First-principles data

DFT-HSE06 run on CaSnF6 (Fm-3m) finished: electronic part of the relative permittivity (εel) = 1.79, optical index n = 1.34, optical birefringence = 0.000, below-gap reflectance = 0.021, αe = 7.47 Å³ per formula unit
r²SCAN+U run on triclinic CoSn(SO4)2 (P-1) finished: E above hull = 49 meV per atom, crystal density = 3.92 g/cm3, formation energy per atom including spin-orbit coupling = -1.528 eV/atom
r²SCAN+U run on trigonal LaMnSbO6 (P312) finished: r.m.s. amplitude of thermal vibration of O along the c-axis at T = 298 K = 0.088 Å, square root of the mean-square displacement (MSD) of O along an axis normal to c at 298 K = 0.083 Å
DFT-r2SCAN run on monoclinic Bi7O5F11 (C2) (remark: signs depend on the cell's orientation) finished: piezoelectric stress coefficient e14 = -0.22 C m⁻², piezoelectric stress coefficient e16 = -0.06 C m⁻², piezoelectric stress coefficient e21 = -0.08 C m⁻², piezoelectric stress coefficient e22 = -0.09 C m⁻², piezoelectric stress coefficient e23 = -0.11 C m⁻², piezoelectric stress coefficient e25 = -0.11 C m⁻²